Calculated properties

crystal; space group; system; method; remark; result
Ga3Sr2; Cmcm, #63; neutral hydrogen at an interstitial site, 50-atom cell, Sr-rich; HSE06; doubtful: it includes the strain energy of another functional's geometry; defect formation energy -0.16 eV
Nb14WFe; P4/mmm; neutral Fe-on-Nb antisite (site 2 of 5), 32-atom cell; r²SCAN-L; -; density of electronic states g(E) within roughly 0.4 eV on either side of the Fermi level 1.075 states/eV per atom
Co8MoNbTa2; P3m1, #156; neutral missing cobalt atom (site 3 of 4), 36-atom cell; PBEsol; -; "density of electronic states g(E) within roughly 0.4 eV on either side of the Fermi level 1.480 states/eV per atom; spin polarization P close to the Fermi level -6.81 %; max. atomic spin moment ms 0.782 μB"
ordered In0.5Ga0.5Se; P3m1, #156; 2D sheet, 2 layers; HSE06@PBE; -; calculated direct band gap 1.764 eV
InZn2AuLa; I-4m2, #119; -; r2SCAN; -; "lattice constant a 4.412 Å; c-axis length 11.01 Å"
MnFe3PtNi3; Imm2; Zn substituting for Ni (site 2 of 3), 16.7% Zn; HSE12s; -; "density of electronic states g(E) within roughly 0.4 eV on either side of the Fermi level 0.297 states/eV per atom; spin polarization P close to the Fermi level -25.48 %; total magnetic moment per cell 32.06 μB; max. atomic spin moment ms 4.032 μB"
Nb3CN2; P-6m2, #187; neutral missing carbon atom, 48-atom cell; r2SCAN; -; "average nearest-neighbor outward relaxation at the defect site 0.039 Å; largest host-atom relaxation distance 0.043 Å"
CuPt3Sc2Si4; P-4m2, #115; cobalt-for-platinum substitution (12-fold site), 1 in 12; MACE-MPA-0 (machine-learned potential); -; substitution energy 0.90 eV
CoAu2CuSn4; P3m1; (11-20) surface, 6.2 Å film; r²SCAN+rVV10; -; density of electronic states g(E) within roughly 0.2 eV on either side of the Fermi level 0.621 states/eV per atom
Hg5Cd2Te7; I-4m2, #119; thallium-for-mercury substitution (site 1 of 3), 1 in 10; LDA; doubtful: it includes the strain energy of another functional's geometry; substitution energy 0.50 eV
KCsSe; P4/nmm, #129; -; PET-OMat-S (machine-learned potential); -; average volume per atom 41.4 Å3/atom
ordered PdIn0.75Al0.25; R3, #146; cadmium-for-indium substitution, 1 in 12; r2SCAN; doubtful; substitution energy 0.55 eV